| Formula | System | Functional | Remark | Result |
|---|---|---|---|---|
| wurtzite-type GaN with scandium substituted on 25% of the cation sites | (0001) film, +1% epitaxial strain, one Ga36Sc12N48 SQS supercell | DFT (LDA) | not checked against measurements | k_t² 10.8 % |
| gas-phase dissociative electron attachment e⁻ + SiEt → Si + C2H5⁻ | - | r2SCAN-D4//ωB97X-D3(BJ) | not checked against measurements | thermodynamic threshold (T = 0 K) 3.06 eV |
| Ru(Me-amd)2(CO)2 adsorbed on Ru(0001) precovered with 5.0 O per nm² | 1.59 nm² cell, Me-amd: N,N'-dimethylacetamidinate | r2SCAN+rVV10//rev-vdW-DF2 | the same calculation in rev-vdW-DF2 missed its lab check on clean surfaces | adsorbate binding energy (negative = attractive) -3.60 eV; shift in adsorption energy vs. the clean surface (positive if weaker) 0.70 eV |
| the gas-phase reaction SEt2 → SHEt + C2H4 | - | transition-state theory on PBE0-D3(BJ) | not checked against measurements | base-10 logarithm of the high-pressure limiting rate constant (in s⁻¹) at 200 °C -16.1; base-10 logarithm of the high-pressure limiting rate constant (in s⁻¹) at 300 °C -10.8; base-10 logarithm of the high-pressure limiting rate constant (in s⁻¹) at 400 °C -7.1 |
| amorphous phase of In-Ga-Zn-O with 2:2:1 cation stoichiometry | O atom (bonded to 2 In, 1 Ga and 1 Zn; 3.84 Å from the defect) at interstitial H (charge +1; as a hydroxyl; nearest metals Ga at 2.3 Å, Ga at 2.5 Å, Zn at 2.6 Å, In at 2.7 Å and Zn at 3.2 Å) | HSE06 on r2SCAN geometries | such values missed their lab check; a learned potential made the glass | ¹⁷O NMR quadrupolar coupling parameter C_Q -2.93 MHz |
| Si0.5Ge0.5(100)-(2×1) with one H per dimer atom, after adsorption of 1.6 HCl per nm² | 1.23 nm² slab cell | r2SCAN+rVV10 | a rebuilt layer, which a real surface needn't reach; from a provisional projection; one random arrangement of the alloy | average ICOHP of the H-Si bonds for added H coordinated to 1 Si -6.01 eV; ICOBI-derived mean bond order of H–Si bonds formed by added H having 1 Si in the first coordination shell 0.94 |
| a-In-Ga-O (cation ratio In:Ga = 1:2) | O atom (bonded to 1 In and 2 Ga; 2.94 Å from the defect) at an O vacancy (charge +2; the missing O was bonded to 2 In and 2 Ga; nearest metals In at 2.1 Å, Ga at 2.4 Å, Ga at 2.5 Å, In at 2.5 Å and Ga at 3.6 Å) | DFT-r2SCAN | not checked against measurements; a learned potential made the glass; without the cell's charged background, about 0.2 eV higher per unit of positive charge; with the core hole its sign may differ | ΔEB(O 1s, initial state) with respect to the pristine-film O average 0.40 eV; initial-state contribution to the O 1s binding energy shift, referenced to the same atom with no defect present 0.39 eV |
| unsupported (010) nanosheet comprising 6 cationic layers of orthorhombic Pca21-HfO2 | polar axis [001], 1 added O (peroxo) per side per 26 Å² cell | r2SCAN+rVV10 | not checked against measurements | mean nearest-neighbor cation–anion distance in cation layer 1 from the surface (two-face average) 2.117 angstrom; mean nearest-neighbor cation–anion distance in cation layer 2 from the surface (two-face average) 2.108 angstrom; mean nearest-neighbor cation–anion distance in cation layer 3 from the surface (two-face average) 2.130 angstrom |